1. Ca₂ThS₄ in Cmmm, uniaxial ε_[001] = -4.5%, ε_⊥ = 0: hybrid DFT (HSE06) calculated energy band gap 3.19 eV
2. ZrGa in P4/mmm: RPA@r2SCAN ΔE_f -0.56 eV per atom
3. Ba2H3Br in P-3m1, +3% shear strain between [11-20] and [1-100]: DFT (r2SCAN) softest optical mode frequency at q = 0 (negative if unstable) 68.12 cm⁻¹, mean high-frequency relative permittivity 3.932, mean long-wavelength refractive index 1.983
4. BaSr3Cl8 in Pm-3m: revTPSS (remark: doubtful: it includes the strain energy of another functional's geometry) ΔE_mix vs. Fm-3m SrCl₂ and Fm-3m BaCl₂ 5.750 meV/atom
5. Ru₂NiAl₃ in P-3m1, +3% (0001) biaxial strain: hybrid DFT (HSE06) DOS near E_F (about ±0.2 eV) 0.188 states/eV per atom, E_strain 29.77 meV/atom, mean biaxial stress (tension positive) 12.03 GPa
6. Sn₂Si₅Ge in Pm: DFT-PBEsol longitudinal sound velocity v_l (polycrystalline) 5.718 km s⁻¹, polycrystalline shear wave velocity 3.329 km s⁻¹, Debye temperature from elastic constants 382.8 K
7. NbS2 in P42/mnm, at 2.5 GPa: BLYP calculated energy band gap 0.00 eV; vs measured: NbS2 (phase not stated) at ambient pressure: band gap 0 eV (a metal, no gap)
8. Be3ZnSeTe3 in Pm, +2% biaxial strain in the (100) plane, other dimensions held: DFT-PBEsol (remark: without LO-TO splitting) highest Γ-point phonon frequency 501 cm⁻¹
9. Sr2CaO3 in P-3m1, +1% biaxial strain in the (0001) plane: HLE17 calculated direct band gap 4.521 eV
10. HfZrN₂ in R-3m: hybrid DFT (HSE06) (remark: doubtful: it includes the strain energy of another functional's geometry) relative total energy (P63/mmc phase taken as zero) 56.63 meV/atom
11. ZrNbVN3 in P-3m1: vdW-DF (remark: doubtful: it includes the strain energy of another functional's geometry) ΔE_f -1.41 eV per atom
12. Zn₂CuAl in Cmmm: r2SCAN+SOC ΔE_f -0.01 eV per atom
13. Hg₂Zn₄TeSSe₄ in C2, shear strain of +3.6% between the [100] and [010] directions: hybrid DFT (HSE06) calculated energy band gap 1.24 eV
14. MgAlIn₂ in F222: DFT-PBEsol calculated energy band gap 0.00 eV
15. RbK₂ScCl₆ in R-3, +1% strain applied along the [11-20] axis: DFT-PBEsol softest optical mode frequency at q = 0 (negative if unstable) 56.78 cm⁻¹, mean high-frequency relative permittivity 2.603, mean long-wavelength refractive index 1.613
16. In2GaAlAs4 in I-4: r2SCAN0 calculated energy band gap 2.03 eV